According to PBE, K5Co2S6 (C2/m) has a theoretical density of 2.18 g cm⁻³, an E_hull (compound itself excluded from the hull) of 48 meV per atom, a crystal binding energy relative to isolated atoms of 3.32 eV atom⁻¹ and a DOS at the Fermi level of 0.72 per eV per atom.